First-principles data

* CrGeS3 (space group R-3): r2SCAN+rVV10 formation enthalpy -0.69 eV/atom
* Lu2PbSe4 (space group Pnma): r²SCAN formation enthalpy -1.68 eV/atom
* Fe3NiP2 (space group Pmc21): r²SCAN formation enthalpy -0.32 eV/atom
* gamma-magnesium hydride (space group Pbcn): r2SCAN+rVV10 formation enthalpy -0.28 eV/atom; vs experimental value: MgH2 (P42/mnm): formation enthalpy = -76.15 kJ/mol (298 K)
* modified spinel magnesium orthosilicate: r²SCAN formation enthalpy -3.04 eV/atom; vs experimental value: formation enthalpy = -2142 kJ/mol (β, 298 K)
* CrO4Zr (space group I41/amd): r2SCAN+U formation enthalpy -2.70 eV/atom
* GaLaMg (space group P-62m): PBEsol formation enthalpy -0.48 eV/atom
* As4Ba3Li4 (space group Immm): r2SCAN+rVV10 formation enthalpy -1.13 eV/atom
* CaO4Sr3 (space group Pm-3m): r²SCAN formation enthalpy -3.00 eV/atom
* AuGeTe (space group P213): r²SCAN formation enthalpy -0.04 eV/atom
* AuGe4 (space group Ccce): r²SCAN formation enthalpy 0.28 eV/atom
* O3SnZr (space group R-3): r2SCAN+rVV10 formation enthalpy -2.70 eV/atom